Computed values

[PBE] TaNb2P3 (space group Cm, #8): energy of formation = -1.03 eV per atom
[PET-OMat-S (machine-learned potential)] Fe2Co5 (space group I4/mmm, #139): energy of formation = 0.03 eV per atom
[WC] CaPbZr2O6 (space group Pmm2, #25) (remark: doubtful: it includes the strain energy of another functional's geometry): energy of formation = -3.07 eV per atom
[MACE-MPA-0 (machine-learned potential)] BaGeSi3O9 (space group P-6c2, #188): energy of formation = -2.81 eV per atom
[r2SCAN] Zr3NbO8 (space group Pmmm, #47): energy of formation = -3.44 eV per atom
[MACE-MPA-0 (machine-learned potential)] SrCaTi2O6 (space group P4/mmm): energy of formation = -3.26 eV per atom
[PBE] MgZn5O6 (space group R3, #146) (remark: doubtful: it includes the strain energy of another functional's geometry): energy of formation = -1.66 eV per atom
[r2SCAN] TaCu5 (space group R-3c, #167): energy of formation = 0.17 eV per atom
[revTPSS] tetragonal SRO (space group I4/mcm, #140) (remark: doubtful: it includes the strain energy of another functional's geometry): energy of formation = -1.79 eV per atom
[PBE] MgZnO2 (space group P3m1, #156): energy of formation = -2.05 eV per atom
[r2SCAN+D3(BJ)] W2SnReS8 (space group P3m1) (remark: doubtful: it includes the strain energy of another functional's geometry): energy of formation = -0.58 eV per atom
[LDA] NbWMo2Se8 (space group P-6m2, #187) (remark: doubtful: it includes the strain energy of another functional's geometry): energy of formation = -0.72 eV per atom